intermetallic Fe3Ni2 [I4/mmm] by r²SCAN -> largest atomic magnetic moment 2.96 Bohr magnetons, μ_0M_s 2.02 T, magnitude of the spin polarisation of the Fermi-level density of states 60 %, energy advantage of parallel spin alignment over the best alternative arrangement 63 meV per magnetic atom [expt.: Fe0.6Ni0.4 (alloy, Fm-3m): ordered moment 2.44 μB (polycrystal, for Fe, 298 K, disordered, neutron scattering); Fe0.6Ni0.4 (alloy, L1_0, P4/mmm): saturation magnetisation 1.847 T (film)]